{"compound": "La5Ir19P12", "space_group": "P-62m", "method": "DFT (PBEsol)", "modulus of rigidity (G) [GPa]": 86, "E-modulus [GPa]": 230}
{"compound": "CdSiP2", "space_group": "P-4m2", "method": "r²SCAN+rVV10", "modulus of rigidity (G) [GPa]": 39, "E-modulus [GPa]": 101}
{"compound": "Magnéli phase tetravanadium heptoxide", "method": "r2SCAN meta-GGA", "modulus of rigidity (G) [GPa]": 88, "E-modulus [GPa]": 232}
{"compound": "ThGa2", "space_group": "I4_1/amd", "method": "DFT (PBEsol)", "modulus of rigidity (G) [GPa]": 71, "E-modulus [GPa]": 174}